r2SCAN on HSE06 geometries gives Si_i in 4H-SiC (4H polytype, charge +1, spin 1/2, about C1 symmetry, nucleus: C with 4 Si at 1.82 to 1.89 Å, 3.71 Å from the atom with the most spin) (remark: this charge is never the stable one; probably depends on the cell's size; sensitive to the k-mesh; in a test radical the isotropic part was over 25% off the all-electron value) a ¹³C Fermi contact term a of 43.7 MHz and a dipolar ¹³C hyperfine coupling constant T (A∥ = a_iso + 2T) of 0.34 MHz. PBEsol on rescaled r2SCAN geometries gives one H atom captured by the C monovacancy in Ti3SiC2 (space group P63/mmc, No. 194) (H coordinated by 6 Ti) (remark: not checked against measurements) a binding energy of interstitial hydrogen to the vacancy excluding ZPE (positive for attraction) of 1.25 eV and a trapping energy of interstitial hydrogen at the vacancy (positive if trapping is favourable, including r2SCAN zero-point energy) of 1.22 eV. HSE06 (partly with r2SCAN force constants) + T-matrix and Boltzmann transport predicts that As_i in α-BeO (q = +3, defect density 1×10²⁰ cm⁻³, without phonon-carrier scattering, orientational average) (remark: the same calculation in r2SCAN missed its lab check on dopants that give free carriers; the defect's scattering is probably a little low) has a relative decrease in lattice thermal conductivity κL at 300 K of 75 % and a thermal resistivity increment ΔW (300 K) of 7.7 m K/kW. rev-vdW-DF2//r2SCAN+rVV10 gives the reaction La* + SMe2(g) → La(SMe2)* at a top La atom (originally bonded to 8 Cl) on (10-10) LaCl3 (1.96 nm² surface cell) (remark: not checked against measurements) a reaction energy of the ligand uptake step of -0.95 eV. HSE06 ΔSCF on r2SCAN+rVV10 geometries gives an O atom (bonded to C and Hf; one of 2 alike) of intact adsorbed Hf(OtBu)4 on surface-hydroxylated m-HfO2(-111) (2.3 OH_t and 2.3 OH_br per nm²) (0.57 nm⁻² coverage) (remark: not checked against measurements) a core-level O 1s binding-energy shift (relative to O bonded to C and Hf in gaseous Hf(OtBu)4) of -0.79 eV. DFT-r2SCAN predicts that a Zn atom (bonded to 4 O; 2.81 Å from the defect) at an O vacancy (charge +2; the missing O was bonded to 2 Ga; nearest metals Ga at 1.6 Å, Ga at 2.7 Å, Zn at 2.8 Å, Ga at 3.1 Å and In at 3.5 Å) in amorphous In-Ga-Zn oxide (In:Ga:Zn = 1:3:2) (remark: such values missed their lab check; a learned potential made the glass; includes a lasting rearrangement of the glass) has a ⁶⁷Zn NMR quadrupolar coupling parameter C_Q of 24.2 MHz and an electric field gradient asymmetry parameter of 0.69. DFT-HSE06 gives the (Sn_Ga + V_Ga) complex in InGaZnO4 (space group P2/m, No. 10) (no cation disorder, net spin moment 1 μB in charge state +1 and 2 μB in charge state 0, charge state +1 being a metastable configuration) (remark: may be a broken-symmetry spin state; one charge is never the lowest (negative U); the spin is unsure) a (0/+) defect level above the top of the valence band of 0.65 eV and a (0/+) defect level below the bottom of the conduction band of 2.37 eV. DFT-r2SCAN gives an O atom (bonded to 2 In and 1 Zn; 3.11 Å from the defect) at an O vacancy (charge 0; the missing O was bonded to 2 In, 1 Ga and 1 Zn; nearest metals Zn at 1.7 Å, In at 2.1 Å, In at 2.1 Å, Ga at 2.5 Å and In at 3.3 Å) in amorphous In-Ga-Zn oxide (In:Ga:Zn = 1:2:1) (remark: such values missed their lab check; a learned potential made the glass) a ¹⁷O quadrupole coupling constant (C_Q) of 4.48 MHz and an electric field gradient asymmetry parameter of 0.16. DFT-r2SCAN predicts that a regular Si-Si bond with added NH near the interface of SiO2 on Si0.5Ge0.5(001) strained to Si (distance from interface 1 into the Si0.5Ge0.5: 1.6 Å) (remark: one site in one model; a lower structure may be missing; not checked against measurements) has a passivation reaction energy (negative if exothermic) exchanging atoms with N2 molecules and H2 molecules at a Fermi level at mid-gap of Si0.5Ge0.5 of -1.41 eV and a passivation reaction energy (negative if exothermic) from NH3, releasing H2 (Fermi level at mid-gap of Si0.5Ge0.5) of -0.42 eV. LAK with a full core hole on r2SCAN geometries predicts that an O atom (neighbours Zn at 1.99 Å (which has 4 O), Zn at 1.99 Å (4 O), In at 2.16 Å (5 O), In at 2.17 Å (6 O)) in In-Zn-O in the amorphous phase (In:Zn at. ratio 1:1) (quenched structure 6, no defects, broadening of 1 eV, energy axis shifted so the ZnO peak matches experiment) (remark: such values missed their lab check; a learned potential made the glass) has a leading-edge position of the O K-edge XAS at σ_abs = 0.25 Mb of 531.75 eV, an intensity-weighted mean energy of the O K-edge absorption (528–548 eV) of 538.54 eV, a 1st peak energy in O K-XANES (of 3 peaks) of 533.9 eV, an E_peak (O K-edge XAS, 2nd of 3 peaks) of 537.8 eV and a photon energy at the 3rd of 3 O K-edge absorption maxima of 540.8 eV. DFT-PBEsol predicts that a single adatom of Bi at a step of type A (square microfacet) on Os(0001) (remark: the same calculation in r2SCAN+rVV10 missed its lab check on metal adatoms) has an energy change on adsorbing a free atom at the step's foot (negative if bound) of -5.620 eV. DFT-HSE06 predicts that a V_Ga + 2H complex near the amorphous Al2O3/amorphous InGaZnO4 interface (at a depth of 2.2 Å in amorphous InGaZnO4 from interface 1) (remark: one site in one model; the passivant doesn't stay bonded at the defect) has a net spin moment, q = +5 of 0.00 μ_B.